compound; symmetry; functional; result
Ni5ZnAl6; Cmmm; r2SCAN; resistivity times mean free path along worst axis 12.2 ×10⁻¹⁶ Ω m²
BaRuAuP; P4/nmm; r2SCAN; resistivity times mean free path along worst axis 61.9 ×10⁻¹⁶ Ω m²
Ru4CuGa5; P4/mmm; r2SCAN; "resistivity times mean free path along worst axis 24.6 ×10⁻¹⁶ Ω m²; spin polarisation of current 0.0 %"
Zr5NbRh4; P4/mmm; r2SCAN; resistivity times mean free path along worst axis 31.6 ×10⁻¹⁶ Ω m²
LaScCo10; Pmmm; r2SCAN; "resistivity times mean free path along worst axis 24.5 ×10⁻¹⁶ Ω m²; spin polarisation of current 67 %"
Y2MgIr4Si3; P-4m2; r2SCAN; resistivity times mean free path along worst axis 17.1 ×10⁻¹⁶ Ω m²
In4Sn; C2/m; r2SCAN; resistivity times mean free path along worst axis 9.84 ×10⁻¹⁶ Ω m²
SrMgRh2Ga2; P-3m1; r2SCAN; resistivity times mean free path along worst axis 81.3 ×10⁻¹⁶ Ω m²
TaRhGa; P-6m2; r2SCAN; resistivity times mean free path along worst axis 15.6 ×10⁻¹⁶ Ω m²
CrRh4CuAl2; P4/mmm; r2SCAN; resistivity times mean free path along worst axis 22.1 ×10⁻¹⁶ Ω m²
Y2RhAu3Ga4; P-4m2; r2SCAN; resistivity times mean free path along worst axis 17.1 ×10⁻¹⁶ Ω m²
La2Ni3AgSb4; P-4m2; r2SCAN; resistivity times mean free path along worst axis 33.6 ×10⁻¹⁶ Ω m²
CaNi2Al; Pmmn; r2SCAN; resistivity times mean free path along worst axis 53.1 ×10⁻¹⁶ Ω m²
NpCuPO; P4/nmm; r2SCAN; resistivity times mean free path along worst axis 902 ×10⁻¹⁶ Ω m²
Ag5Si2S7; Cc; r2SCAN; resistivity times mean free path along worst axis 72.9 ×10⁻¹⁶ Ω m²
V2Ru; C2/m; r2SCAN; resistivity times mean free path along worst axis 9.37 ×10⁻¹⁶ Ω m²
La2Ir4ZnP3; P-4m2; r2SCAN; resistivity times mean free path along worst axis 53.2 ×10⁻¹⁶ Ω m²
TaNb12Au3; Pmmm; r2SCAN; resistivity times mean free path along worst axis 22.0 ×10⁻¹⁶ Ω m²
Ba3Au4Ge4; Immm; r2SCAN; resistivity times mean free path along worst axis 35.3 ×10⁻¹⁶ Ω m²
Ni5AlP2; Immm; r2SCAN; resistivity times mean free path along worst axis 13.7 ×10⁻¹⁶ Ω m²
SmGaSb2; C2221; r²SCAN+rVV10; resistivity times mean free path along worst axis 206 ×10⁻¹⁶ Ω m²
Na2Cu2S3; C2/m; r2SCAN; resistivity times mean free path along worst axis 78.7 ×10⁻¹⁶ Ω m²
La4NiSn8; Pmm2; r2SCAN; resistivity times mean free path along worst axis 148 ×10⁻¹⁶ Ω m²
YPd5In2; I4/mmm; r2SCAN; resistivity times mean free path along worst axis 25.9 ×10⁻¹⁶ Ω m²